Simulation summary

Calculations on gaseous GeBr2 (name: dibromogermylene) with ωB97M-V//ωB97X-D3(BJ) yield a weight of Ge-centered 4p orbitals in the relaxed anion's excess-electron orbital of 84 %, a weight of Br-centered 4p orbitals in the relaxed anion's excess-electron orbital of 13 % and a root-mean-square radius of the excess electron's orbital at the optimized anion geometry of 2.0 Å.

Calculations on gaseous Ge(NHMe)(NEtMe) (name: (ethylmethylamido)(methylamido)germanium) with ωB97M-V//ωB97X-D3(BJ) (remark: the ion is at best metastable) yield a weight of Ge-centered 4p orbitals in the relaxed anion's excess-electron orbital of 83 %, a weight of N-centered 2p orbitals in the relaxed anion's excess-electron orbital of 8 %, a portion of the geometry-optimised anion's extra-electron orbital falling outside the shells occupied in the free atoms of 4 % and a root-mean-square radius of the excess electron's orbital at the optimized anion geometry of 2.4 Å.

Calculations on gaseous GeH2(OH) (name: dihydrido(hydroxo)germanium) with ωB97M-V//ωB97X-D3(BJ) yield a weight of Ge-centered 4p orbitals in the relaxed anion's excess-electron orbital of 62 %, a weight of Ge-centered 4s orbitals in the relaxed anion's excess-electron orbital of 20 %, a weight of H-centered 1s orbitals in the relaxed anion's excess-electron orbital of 15 % and a root-mean-square radius of the excess electron's orbital at the optimized anion geometry of 1.8 Å.